First-principles data

## InGaS2, sheet
HSE results
remark: doubtful
valence band maximum below the vacuum level: 7.09 eV

## AsSbSeTe2, two-dimensional crystal
rSCAN results
remark: doubtful
valence band maximum below the vacuum level: 4.90 eV

## WS2, two-dimensional crystal
GGA-PBE results
valence band maximum below the vacuum level: 5.69 eV

## BiSbSeTe2, two-dimensional crystal, +1.5% biaxial strain in its plane
GGA-PBE results
remark: doubtful
valence band maximum below the vacuum level: 5.18 eV

## InSe, two-dimensional crystal
GGA-PBE results
valence band maximum below the vacuum level: 6.05 eV

## InSb3Te6, sheet
PW91 results
remark: doubtful
valence band maximum below the vacuum level: 5.07 eV

## Bi2Al2As3I3, sheet
optB86b-vdW results
remark: doubtful
valence band maximum below the vacuum level: 5.23 eV

## WMoSe3Te, sheet, +1.5% uniaxial strain along a shortest lattice vector
rev-vdW-DF2 results
remark: doubtful
valence band maximum below the vacuum level: 5.52 eV

## GeSe, two-dimensional crystal
WC results
valence band maximum below the vacuum level: 4.31 eV

## ordered Zn0.5Hg0.5Br2, two-dimensional crystal, +1.2% biaxial strain in its plane
SCAN results
valence band maximum below the vacuum level: 7.13 eV

## CdI2, two-dimensional crystal, +1% biaxial strain in its plane
PW91 results
valence band maximum below the vacuum level: 6.51 eV

## BiSrO2F, two-dimensional crystal
DFT-LDA results
valence band maximum below the vacuum level: 5.03 eV